Simulation summary

| Crystal | Symmetry | lab value | Theory | Remark | Bulk modulus K [GPa] |
|---|---|---|---|---|---|
| Pb3Ge11 | R3m | - | PET-OMAD-S (machine-learned potential) | - | 50 |
| Y2CuZnP2O2 | P-4m2 | - | hybrid DFT (HSE06) | - | 89 |
| TiPdCu | I4mm | - | PET-MAD-S 1.6 (machine-learned potential) | - | 144 |
| BaMgAg2Al | Imm2 | - | DFT (PBEsol) | - | 40 |
| CsRbTe2 | Pmc2_1 | - | DFT (PBEsol) | - | 14 |
| NbCuRhAl | P4mm | - | DFT (PBEsol) | - | 190 |
| ScRu2RhB2 | Cmmm | - | PET-OMat-S (machine-learned potential) | - | 220 |
| In2Ga2As3Sb | Amm2 | - | DFT (PBEsol) | - | 56 |
| Ti2TaNbC4 | P2/m | - | PET-OMat-S (machine-learned potential) | - | 270 |
| NbV2C2 | R-3m | - | DFT (PBEsol) | - | 247 |
| Zn5S2SeTe2 | Cm | - | Stillinger-Weber (force field) | - | 84 |
| ScZrZn2 | P4/mmm | - | hybrid DFT (HSE06) | - | 93 |
| La2GaZn2Ge | P-6m2 | - | DFT (PBEsol) | - | 71 |
| CaScSe2 | P4/mmm | - | PET-OMAD-S (machine-learned potential) | - | 70 |
| Ta2Mn2IrRh3 | Fmmm | - | DFT (PBEsol) | - | 253 |
| HgCd4S2Se3 | R3m | - | PET-OMat-S (machine-learned potential) | - | 47 |
| Rh5PtAu2Zn4 | I4/mmm | - | DFT (PBEsol) | - | 207 |
| TiW2NbC2 | Pm | - | MACE-MPA-0 (machine-learned potential) | - | 277 |
| SrCa5O6 | C2/m | - | PET-OMat-S (machine-learned potential) | - | 98 |
| Cd2BeSSe2 | P3m1 | - | DFT (PBEsol) | - | 60 |
| Ti3Fe2Zn | P4/mmm | - | hybrid DFT (HSE06) | - | 176 |
| CoCuAl2 | Fm-3m | - | hybrid DFT (HSE06) | - | 161 |
| W2NbIr | Ama2 | - | DFT (PBEsol) | - | 300 |
| Ga2AlBN4 | P-42m | - | PET-OMAD-S (machine-learned potential) | - | 221 |
| chalcopyrite CuInS2 | I-42d | bulk modulus 71.1 GPa (chalcopyrite) | PET-OMAD-S (machine-learned potential) | - | 73 |
| YAu3B2 | P6/mmm | - | PET-OMat-S (machine-learned potential) | - | 151 |
| LiBSiS4 | I-4 | - | PET-OMAD-S (machine-learned potential) | - | 46 |
| MgZn3TeS2Se | Amm2 | - | hybrid DFT (HSE06) | - | 58 |
| Hg3Mg4Se7 | R3 | - | DFT (PBEsol) | - | 49 |
| Cd2Mg3SSe4 | R3m | - | MACE-MPA-0 (machine-learned potential) | - | 46 |
| MgCd3Hg2Se2Te4 | P1 | - | DFT (PBEsol) | doubtful: it relaxed to a cell whose proportions differ from the given one's by over 8% | 43 |
| Y2CdCu | P4/mmm | - | hybrid DFT (HSE06) | - | 62 |